Simulation summary

| Compound | System | Functional | Remark | μ_Zr (Hirshfeld) [Bohr magnetons] | net magnetic moment (spin) [Bohr magnetons] |
|---|---|---|---|---|---|
| Zr adatom on free-standing graphene with a hexavacancy (one six-membered ring missing) whose 6 rim atoms are replaced by O | in its adsorbed configuration | r²SCAN+rVV10 | the spin state depends on the k-mesh | 2.69 | 2.17 |